First-principles data

ZnIr2Se4 (space group Fd-3m) was studied in r2SCAN+rVV10, where its static dielectric constant equals 13.5.
ZrSn2S6 (space group P2_1/m, monoclinic) was studied in r²SCAN, where its static dielectric constant equals 17.8.
lithium trifluoroberyllate (LiBeF3) (space group R-3, rhombohedral) was studied in r2SCAN+rVV10, where its static dielectric constant equals 3.7.
Within r2SCAN+rVV10, AlC2N3Te (space group Pmmn, orthorhombic) is found to have a static dielectric constant of 6.3.
Ga2S3 (space group R3m) was studied in r2SCAN+rVV10, where its static dielectric constant equals 12.0. In experiments on Ga2S3 (γ, F-43m), the static permittivity is 7.5 (298 K, infrared reflectivity).
barium tellurite (BaTeO3) (space group P2_1/m, monoclinic) was studied in r²SCAN, where its static dielectric constant equals 13.1. Experimentally, BaTeO3 (phase not stated) has a static permittivity of 10 (ceramic, microwave frequency).
Within r²SCAN, orthorhombic palladium disulfide (space group Pbca, orthorhombic) is found to have a static dielectric constant of 11.8.
Within r²SCAN, HgZn(SeCN)4 (space group I-4, tetragonal) is found to have a static dielectric constant of 5.3.
AgPbMgF7 (space group Pnma, orthorhombic) was studied in r²SCAN, where its static dielectric constant equals 6.7.
beta-barium borate was studied in HSE, where its static dielectric constant equals 8.2. Experimentally, BaB2O4 (R3c) has a static permittivity of 6.7 (β, in the basal plane, constant stress).
lithium fluorosulfonate (LiSO3F) (space group C2/m, monoclinic) was studied in r2SCAN+rVV10, where its static dielectric constant equals 4.0.
beta-Li2ZrCl6 (space group C2/m) was studied in r2SCAN+rVV10, where its static dielectric constant equals 7.7.
Within r²SCAN, montroydite (HgO) (space group Pnma) is found to have a static dielectric constant of 9.9. Measurements on it find a static permittivity of 12.6 (298 K, red form, at 100 kHz).
Within r²SCAN, SrThAs2 (space group R-3m, rhombohedral) is found to have a static dielectric constant of 25.8.
RbBi2Br7 (space group P-1, triclinic) was studied in r2SCAN+rVV10, where its static dielectric constant equals 12.7.
Within r2SCAN+rVV10, LiPbLaCl6 (space group P3, trigonal) is found to have a static dielectric constant of 21.0.